Compound  Space group  System  Theory  Remark  Result
tantalum niobium silicide (Ta₂Nb₄Si₅)  C2/c  neutral vacant Nb site (Va_Nb) (16-fold site), 44-atom cell, chemical potentials of the pure elements  HSE  doubtful: it includes the strain energy of another functional's geometry  formation energy 3.26 eV
Mg3PdAl3SnGe  P-6  -  r²SCAN  -  volume 18.7 Å³/atom
palladium tin telluride (Pd₅SnTe₂)  -  2D sheet  HSE  -  work function 4.62 eV
Hg6 S1 Se5  Cm  neutral vacant Hg site (Va_Hg) (site 2 of 6), 24-atom cell, chemical potentials of the pure elements  PET-MAD-S 1.6 (machine-learned potential)  -  formation energy 1.92 eV
zirconium tantalum molybdenum carbide (Zr₂Ta₂MoC₅)  Cm  B substituting for C (B_C) (next to 6 Ta), sublattice concentration 1/15  HSE  -  substitution energy -0.05 eV
intermetallic SrGa₆  P4/mmm  -  HSE  -  density of states within about 0.4 eV of the Fermi level 0.250 states/eV per atom
wolframite-type NiMoO₄  -  Bi substituting for Ni (Bi_Ni), sublattice concentration 1/4  PBEsol+DMFT  not the ground state  largest lasting moment of a d shell in the paramagnet 1.854 μB; largest instantaneous moment of a d shell 1.901 μB
nickel zinc germanide (Ni₆Zn₂Ge)  P6̄2m  -  PET-OMat-S (machine-learned potential)  -  shear modulus (Hill average) 57.82 GPa; Young's modulus (Hill average) 155.4 GPa; elastic constant C11 262.5 GPa; elastic constant C12 146.0 GPa; elastic constant C13 110.7 GPa; elastic constant C33 238.2 GPa